DFT results

r²SCAN+rVV10 gives V<sub>3</sub>Sb(110)/NdCd(110) a W<sub>sep</sub> of 2.83 J/m², a minimum interfacial distance of 2.64 Å and a ΔΦ (V<sub>3</sub>Sb relative to NdCd) of 0.323 eV.